1. Na2CaP4O12 [P4/nbm], at 300 K: r2SCAN meta-GGA frequency below which heat is carried (90%) 463 cm-1
2. Bi$_{2}$Ge$_{3}$S$_{6}$ [C2/m], conduction-band electrons: r²SCAN + SOC (remark: The undoped crystal's own electrons and holes change the coefficient by 10 μV/K or more up to 10¹⁸ per cm³ at 300 K, up to 10¹⁹ at 600 K and up to 10²⁰ at 900 K, and the second set's often at heavier doping and lower temperature too. Those values hang on the gap, and on giving electrons and holes the same relaxation time. r2SCAN usually makes a gap too narrow. HSE06 gives these bands a gap of 0.38 eV) highest power factor over relaxation time (with a coefficient of at least 100 microvolt per K, 300 K) 2.1 ×10¹⁰ W/(m K² s), highest power factor over relaxation time (with a coefficient of at least 100 microvolt per K, 600 K) 5.5 ×10¹⁰ W/(m K² s)
3. LiNpSnCl$_{6}$ [P-31c]: r²SCAN+rVV10 shifted to the HSE06 gap onset of direct absorption at 1 per μm 3.53 eV, calculated onset above band gap 0.11 eV, onset of direct absorption at 10 per μm 4.30 eV, direct absorption at 589 nm 0.00 per μm, efficiency of an ideal solar cell 0.5 μm thick by direct absorption 0.9 %
4. CaLaC [C2/m]: r2SCAN meta-GGA field gradient Vzz (Ca) -0.28 ×10²¹ V/m², field gradient's asymmetry (Ca) 0.04, quadrupole coupling size (Ca) 0.280 MHz, highest NQR line (Ca) 0.060 MHz, field gradient Vzz (La) -12.1 ×10²¹ V/m², field gradient's asymmetry (La) 0.27
5. C14H16N2O8Zn [P-1]: r²SCAN + SOC undoped Seebeck coefficient (900 K) 489 μV/K
6. VNi$_{6}$Zn [P4/mmm]: r2SCAN meta-GGA Curie temperature 64 K, mean field temperature 70 K, Curie Weiss temperature 70 K, magnon bandwidth 80 meV, spin wave stiffness 610 meV Å², exchange stiffness 1.6 pJ/m
7. tetragonal Bi$_{2}$OS$_{2}$ (001)/tetragonal SrTiN$_{2}$ (001) interface: r²SCAN+rVV10 with HSE06 band edges valence offset (film less substrate) -0.45 eV, conduction offset (film less substrate) -1.70 eV
8. LaPdAs [P6$_{3}$/mmc], hole transport: r²SCAN + SOC (remark: The undoped crystal's own electrons and holes change the coefficient by 10 μV/K or more up to 10²⁰ per cm³ at 300 K, up to 10²⁰ at 600 K and up to 10²⁰ at 900 K, and the second set's often at heavier doping and lower temperature too. Those values, of which some even have their sign reversed, hang on the overlap, and on giving electrons and holes the same relaxation time. r2SCAN can close a real gap. HSE06 gives these bands no gap) Seebeck coefficient at 300 K (doping 1e+19 per cm³) -7 μV/K
9. orthorhombic AlInN$_{2}$ (010) [wurtzite (10-10)] on trigonal silica (10-10): r²SCAN+rVV10 work of separation 2.41 J/m², interface dipole -0.56 eV
10. ZnMnAsO$_{6}$ [P-31c]: r²SCAN+U elastic constant (C44) 33.2 GPa
11. hafnium silicon telluride [P4/nmm]: r²SCAN + SOC (remark: The undoped crystal's own electrons and holes change the coefficient by 10 μV/K or more up to 10²¹ per cm³ at 300 K, up to 10²¹ at 600 K and up to 10²¹ at 900 K, and the second set's often at heavier doping and lower temperature too. Those values, of which some even have their sign reversed, hang on the overlap, and on giving electrons and holes the same relaxation time. r2SCAN can close a real gap. HSE06 gives these bands no gap) undoped Seebeck coefficient (600 K) -4 μV/K
12. In$_{3}$CrF$_{6}$ [R-3]: r²SCAN+U rms displacement along one axis at 0 K (In) 0.054 Å, rms displacement along one axis at 0 K (Cr) 0.045 Å, rms displacement along one axis at 0 K (F) 0.073 Å